BN (boron nitride) in F-43m
functional: PET-OMAD-S (machine-learned potential)
remark: doubtful: it includes the strain energy of another functional's geometry
energy per atom referenced to the P63/mmc structure: -38.37 meV atom⁻¹

C in Fd-3m
functional: AIREBO (force field)
remark: doubtful: it includes the strain energy of another functional's geometry
energy per atom referenced to the P63/mmc structure: -3.54 meV atom⁻¹